Calculated properties

compound, symmetry, case, functional, remark, result
K₅AuI₄, #139, "neutral K vacancy (V_K) (next to 6 I), 30-atom supercell", r²SCAN, -, average outward movement of the atoms coordinating the defect site 0.048 Å; maximum atomic displacement in the host lattice 0.134 Å
Hf₄Bi₃Sb₅, #42, -, r²SCAN, -, ρ_calc 10.69 g/cm^3; mean nearest-neighbour (NN) spacing 3.031 Å; lattice parameter a 8.391 Å; unit-cell parameter b 8.394 Å; length of lattice vector c 17.19 Å; mean bond length at the Sb site for 5-fold coordination 3.041 Å
NiCu₂Sn₄ (010) surface, #12, 4.1 Å thin film, r²SCAN, -, mean nearest-neighbour (NN) spacing 2.538 Å; geometric slab thickness excluding atomic radii 3.071 Å; separation of the closest pair of atoms 2.501 Å
chalcopyrite zinc silicon arsenide, -, "Pb substitutional on Zn (Pb_Zn), 1 out of 10", HSE06, -, lattice parameter a 5.702 Å; length of lattice vector c 10.95 Å; average distance from the impurity site to the 4 nearest atoms 2.837 Å; volume change per atom 2.670 %
Pd₂In (010) surface, #62, 4.2 Å thin film, MS-B86bl, doubtful: it includes the strain energy of another functional's geometry, specific surface energy 1.3 J m⁻²
Fr₂SnI₄ (100) surface, #139, 15.3 Å thin film, PBEsol, -, specific surface energy 0.1 J m⁻²
La₃Sb₂S (101̄0) surface, #164, 15.3 Å thin film, r²SCAN, -, work function φ 3.0 eV
FeMn₂S₄, #8, -, HSE12, -, maximum local spin moment 4.119 Bohr magnetons